{"formula": "rhombohedral Bi₂SSeTe", "sg": "No. 160", "xc": "PBE+D3(BJ)", "theoretical Eg^dir [eV]": 0.217}
{"formula": "hexagonal AlVN₂H", "sg": "No. 187", "case": "neutral vanadium antisite on the Al site, 35-atom supercell, +2% in-plane biaxial strain, (0001)-oriented in the ordered crystal's frame", "xc": "DFT-PBEsol", "DOS within ~0.4 eV of EF [states/eV per atom]": 0.320, "spin polarization ratio near the Fermi energy [%]": 6.60, "net μ_spin per cell [μ_B]": 5.125, "largest local magnetic moment (spin contribution) [μ_B]": 0.840}
{"formula": "Hf3WC4", "sg": "P4/mmm", "xc": "DFT-r2SCAN", "V/N [Å³/atom]": 11.8}
{"formula": "rhombohedral ordered Mg₀.₄Hg₀.₂Zn₀.₄Te", "sg": "No. 160", "xc": "DFT-PBE", "remark": "without LO-TO splitting", "highest phonon wavenumber at q = 0 (without LO–TO splitting) [cm^-1]": 274}